First-principles data

ZrAuCu [I4mm]
functional: DFT (PBEsol)
min. optical phonon freq. at Γ (imag. as negative): 123.8 cm⁻¹

orthorhombic Ag2CdGeSe2Te2 [#42]
functional: r2SCAN meta-GGA
V/N: 29.3 Å^3/atom

cubic Ca3PBr3 [#221], -1% [001] uniaxial strain
functional: DFT (PBEsol)
strain energy: 0.906 meV atom⁻¹
uniaxial normal stress (compression negative): -0.981 GPa

tetragonal In4CN2O [#121]
functional: DFT (PBEsol)
V/N: 15.9 Å^3/atom

Cu2CdSiSe4 [Pmn21]
functional: TASK
calculated band gap Eg: 1.41 eV

cubic YTiAl4 [#216]
functional: DFT (PBEsol)
min. optical phonon freq. at Γ (imag. as negative): 153.7 cm⁻¹
dimensionless electron–phonon coupling λel-ph: 0.112
electronic mean free path at T = 300 K: 13.79 nm

hexagonal Pt5Al [#189]
functional: r2SCAN meta-GGA
ΔHf: -0.40 eV per atom

rhombohedral NaPt2Se3 [#166]
functional: r2SCAN meta-GGA
remark: doubtful
average high-frequency dielectric constant: 10.33
directionally averaged long-wavelength refractive index: 3.215